{"formula": "Ag2Ga2STe3", "sg": "C2", "xc": "r2SCAN", "calculated electronic band gap [eV]": 0.87}